With SevenNet-l3i5 (machine-learned potential), we obtain for Hg$_3$PtSn$_8$ [Pm$\bar{3}$m, cubic] an elastic constant C11 of 32.69 GPa, an elastic constant C12 of 26.82 GPa and an elastic constant C44 of -0.43 GPa.
Calculations on Co$_2$GaGe [Fm$\bar{3}$m, cubic] (+1.5% (001) biaxial strain) with HSE yield a calculated band gap of 0.00 eV.
Calculations on Sb$_2$ScAlO$_6$ [R3m, rhombohedral] with AM05 yield an electron effective mass of 0.53 m_e.
With r²SCAN, we obtain for ScZrRuZn [F-43m] (remark: doubtful) a mean Fermi velocity of 3.748 10⁵ m/s.